DFT results

In experiments on ZnTe (zincblende, F-43m), the hole mass is 0.65 m_e (300 K). ZnTe (P6422) was studied in HLE17, where its orientationally averaged effective hole mass (harmonic average) equals 0.191 m_0.
InAl4P2As3 (Imm2) (on the lattice of InGa4P2As3) was studied in OFR2, where its orientationally averaged effective hole mass (harmonic average) equals 0.392 m_0.
Within GGA-PBEsol, CaSeO4 (I41/a) (on the lattice of CaMoO4) (remark: doubtful) is found to have an orientationally averaged effective hole mass (harmonic average) of 5.698 m_0.
CSe2 (carbon diselenide) (Pbcn, #60) was studied in r2SCAN+D3(BJ) (remark: doubtful), where its orientationally averaged effective hole mass (harmonic average) equals 0.805 m_0.